When an In atom (in C2H6In; bonded to 2 C, and to Ge of the surface) of reacted InMe3 (split into C2H6In (on Ge) and CH3 (on Ge)) on (2×1)-reconstructed Ge(100) surface with each dimer atom capped by one H (areal coverage of 0.78 per square nanometer) is calculated with r2SCAN ΔSCF on r2SCAN+rVV10 geometries (remark: its lab check passed, but had no case like this; its calibration, in a metal, may not carry over; other products may be lower), the binding energy Eb of the indium 3d5/2 level with respect to the vacuum level of the surface without adsorbates (calibrated to one measured line) is 449.30 eV.